Computed values

[r2SCAN] Cl2 O12 Ra6 Ru3 [P-3m1, trigonal]: formation energy = -2.25 eV/atom
[r2SCAN] Al1 Bi3 O11 Sb2 [Pc, monoclinic]: electrons per atom (filled shells, Sb 5s) = 0.7, band centre from the valence band top (filled shells, Sb 5s) = -8.41 eV, electrons per atom (filled shells, Sb 5p) = 1.1, band centre from the valence band top (filled shells, Sb 5p) = -5.01 eV, electrons per atom (filled shells, O 2p) = 5.0, band centre from the valence band top (filled shells, O 2p) = -2.69 eV
[r2SCAN] Ca2NiAu3Al4 [P-4m2]: mean Bader basin volume (Ca) = 14.0 Å³, mean Bader basin volume (Ni) = 21.4 Å³, mean Bader basin volume (Au) = 35.1 Å³, mean Bader basin volume (Al) = 9.5 Å³
[r2SCAN+rVV10] C₁₃H₉CoN₅O₅ [C2/c, monoclinic]: magnetic moment = 0.09 μB/atom
[HSE06] Na2 O6 Ru1 Te1 [R3, rhombohedral]: computed band gap = 2.11 eV
[r2SCAN] Y6GeAs2S3 [C2/m]: band centre from the Fermi level (filled shells, As 4s) = -11.33 eV, electrons per atom (filled shells, As 4p) = 3.9, band centre from the Fermi level (filled shells, As 4p) = -3.19 eV, electrons per atom (filled shells, S 3p) = 4.7, band centre from the Fermi level (filled shells, S 3p) = -5.12 eV
[r2SCAN] Ba1 Sr1 Zn1 [I4mm, tetragonal]: permittivity at 633 nm (ε1) = -8.7, permittivity at 633 nm (ε2) = 12
[HSE06] Nb2 Se6 Ti1 [C2/m, monoclinic]: computed band gap = 0.00 eV